First-principles data

(101) face of alpha-cristobalite SiO₂ carrying 4.9 hydroxyls per square nanometre as single silanols, O atom (in Br2HHfO; bonded to H and Hf; donating an H bond to O) of the adsorbed product of the step O-HfBr3* + H2O → O-HfBr2(OH)* + HBr (earlier: HfBr4 binds at O-H and loses Br as HBr), surface concentration Γ = 0.61 nm⁻²
functional: r²SCAN ΔSCF on r²SCAN+rVV10 geometries
remark: its lab check passed, but had no case like this; the product may have lower forms
O 1s XPS peak position on a binding-energy scale zeroed at the adsorbate-free surface's vacuum level and calibrated with one measured line: 536.94 eV
O 1s binding energy shift relative to the substrate peak: -1.03 eV
O 1s initial-state shift vs. the substrate line: -0.71 eV
final-state (screening) contribution to the O 1s binding energy shift from the substrate line: -0.32 eV

amorphous Al2O3 with 7.2 OH per nm², surface O atom (bonded to 3 Al; accepting an H bond from O; 2.9 Å below the adsorbate-free surface's top heavy atom) beside intact adsorbed AlCl3, coverage 0.90 per nm²
functional: PBEsol ΔSCF on r²SCAN+rVV10 geometries
remark: its lab check passed, but had no case like this; one small patch, and a learned potential made the glass; the surface is metastable, as it has a lower form; a bond of the surface opens
O 1s XPS peak position on a binding-energy scale zeroed at the adsorbate-free surface's vacuum level and calibrated with one measured line: 536.00 eV
O 1s binding energy shift relative to the substrate peak: -0.05 eV

amorphous HfO₂ bearing 6.7 OH groups per square nanometer, O atom (bonded to C, and to Hf of the surface) of intact adsorbed acetic acid, surface concentration Γ = 0.84 nm⁻²
functional: r²SCAN ΔSCF on r²SCAN+rVV10 geometries
remark: its lab check passed, but had no case like this; one small patch, and a learned potential made the glass
O 1s XPS peak position on a binding-energy scale zeroed at the adsorbate-free surface's vacuum level and calibrated with one measured line: 537.33 eV
O 1s binding energy shift relative to the substrate peak: 2.98 eV
O 1s initial-state shift vs. the substrate line: 1.72 eV
final-state (screening) contribution to the O 1s binding energy shift from the substrate line: 1.26 eV